amorphous InGaZnO4, O atom (bonded to 3 In; 3.77 Å from the defect) at interstitial H (charge -1; as a hydroxyl; nearest metals Ga at 2.3 Å, In at 2.8 Å, In at 2.9 Å, In at 3.2 Å and In at 3.3 Å) / r²SCAN (remark: not checked against measurements; a learned potential made the glass; it may ionize in a larger cell; metals trap two of the electrons, and in HSE06 such forms are almost never as stable as charge +1; without the cell's charged background, about 0.2 eV higher per unit of positive charge; with the core hole its sign may differ) / initial-state O 1s binding-energy shift (relative to its element's mean in the defect-free film): -0.88 eV / initial-state O 1s binding-energy shift (relative to the same atom without the defect): 0.00 eV